DFT results

B3LYP predicts that PbCdSnTeSe2 (Cm) (remark: doubtful: it includes the strain energy of another functional's geometry) has an energy of mixing from PbCdSnTe3 and PbCdSnSe3 in the Cm structure of 8.852 meV/atom.

DFT (PBE) gives the neutral Zr vacancy in C15 ZrMo2 (supercell of 24 atoms) a mean outward shift of the defect site's first shell of neighbours of -0.013 Å and a largest shift of a host atom of 0.025 Å.

optB88-vdW predicts that scheelite lanthanum niobate (001) (d_slab = 8.6 Å) (remark: doubtful: it includes the strain energy of another functional's geometry) has a surface energy of 0.96 J/m2.

DFT (PBE) predicts that the (100) surface of rutile TiO2 (P42/mnm) (9.3 Å film) has a surface energy of 0.58 J/m2. Experimentally, TiO2 (rutile, P42/mnm) has a mean surface energy of 2.2 J/m² (anhydrous surface).

vdW-DF-cx gives cubic Pd (palladium) (Fm-3m, cubic) a density of states within about 0.2 eV of the Fermi level of 2.126 states/eV per atom and a mean Fermi velocity of 2.856 10⁵ m/s.

DFT (PBE) gives rhombohedral Be3ZnS2Te2 (11-20) (R3m, rhombohedral) (d_slab = 5.8 Å) a surface energy of 0.35 J/m2.

revPBE predicts that rhombohedral Au2CdHfSn2 (R3m, rhombohedral) (remark: doubtful: it includes the strain energy of another functional's geometry) has a formation energy of -0.17 eV/atom.

DFT (PBEsol) gives the (010) surface of MnP-type ZrTe (Pnma) (7.5 Å film) a mean distance to the nearest neighbour of 2.802 Å, a distance between the film's outermost nuclei of 6.138 Å and a shortest distance between two atoms of 2.768 Å.

HSE06 hybrid DFT gives a 2D sheet of rhombohedral GeBi2SeTe3 (R3m, rhombohedral) (number of layers: 1) (remark: doubtful: the step to a band edge, which was taken from another method's bands, may not hold here) an ionization energy of 4.77 eV.

DFT (PBEsol) gives orthorhombic In3P2Sb (010) (Imm2, orthorhombic) (d_slab = 6.5 Å) a calculated band gap of 0.00 eV.

DFT (PBE) predicts that HfO2 (P42/nmc) has a formation energy of -3.58 eV/atom. When HfO2 (phase not stated) is measured, the formation enthalpy is -271 kcal/mol, or -3.92 eV/atom (298 K).

DFT (PBE) gives Si-site Al in trigonal Ge3Si3N8 (P31c, trigonal) (on 1 of 6 sublattice sites) a substitution energy of 1.35 eV.

PBE+D3(BJ) predicts that a 2D sheet of monoclinic BiVP2Br2 (Pm, monoclinic) (number of layers: 1) has a calculated band gap of 0.00 eV.

revPBE predicts that tetragonal WGeSi (I4mm, tetragonal) has a density of states within about 0.2 eV of the Fermi level of 0.173 states/eV per atom and a mean Fermi velocity of 4.753 10⁵ m/s.

rSCAN predicts that the (0001) surface of NbCo3 (P63/mmc) (4.1 Å film) has a density of states within about 0.2 eV of the Fermi level of 1.765 states/eV per atom.

r2SCAN meta-GGA predicts that monoclinic Sn3SiO8 (C2, monoclinic) has a density of 5.543 g/cm³, a mean distance to the nearest neighbour of 1.892 Å, a lattice constant a of 5.690 Å, a lattice constant b of 5.679 Å, a lattice constant c of 9.500 Å and a β of the conventional cell of 90.99 °.